DFT results

| crystal | symmetry | system | theory | remark | result | experimental value |
|---|---|---|---|---|---|---|
| In2BiTe | P-3m1 | (0001) surface | RPBE | on (0001), C nearest to Te, O to In and Te | energy of CO2's fragments side by side in RPBE 2.56 eV | - |
| 1T-TaS2 | P-3m1 | - | r2SCAN+D4 | - | density 6.87 g/cm³; energy above competing phases 23 meV/atom; states at Fermi level 0.50 per eV per atom | density 7.1 g/cm³ (1s, pycnometry) |
| K2VS2F | P-3m1 | - | r²SCAN | - | calculated band gap 0.1 eV | - |
| Ca5Ni9As7 | P-6 | - | r²SCAN | - | density 5.93 g/cm³; energy above competing phases 50 meV/atom; cohesive energy 4.14 eV/atom; states at Fermi level 0.63 per eV per atom | - |